## a shorted capacitor of polar (Pca21) HfO2 (001) between O-ended RuO2(100) electrodes, 8 cation planes thick, rutile RuO2 strained to fit the film, abrupt single-domain model, polarization counted from cubic fluorite, polarized from bottom to top, with one O moved from the film's outermost layer into the electrode at the top interface, one per 79 Å², neutral cell
RPBE on r2SCAN+rVV10 geometries results
remark: the same calculation in r2SCAN+rVV10 missed its lab check; an electrode reconstructed; an energy is sensitive to spin
energy to move that O into the electrode: 5.35 eV

## short-circuited RhAl(110)/HfO<sub>2</sub>(001)/RhAl(110) capacitor with a ferroelectric Pca2_1 film, 8 cation planes thick, CsCl-type RhAl strained to fit the film, abrupt single-domain model, polarization counted from cubic fluorite, polarized from bottom to top, with one O moved from the film's outermost layer into the electrode at the bottom interface, one per 79 Å², neutral cell
PBEsol on r2SCAN+rVV10 geometries results
remark: the same calculation in r2SCAN+rVV10 missed its lab check; an electrode reconstructed
energy to move that O into the electrode: 1.98 eV

## zero-bias MIM junction of FE Hf<sub>0.5</sub>Zr<sub>0.5</sub>O<sub>2</sub>(001) (Pca2_1) with Mo(110) on both sides, 8 cation planes thick, ordered alloy, bcc Mo strained to fit the film, abrupt single-domain model, polarization counted from cubic fluorite, polarized from bottom to top, with one O moved from the film's outermost layer into the electrode at the top interface, one per 79 Å², neutral cell
LDA on r2SCAN+rVV10 geometries results
remark: the same calculation in r2SCAN+rVV10 missed its lab check
energy to move that O into the electrode: 1.94 eV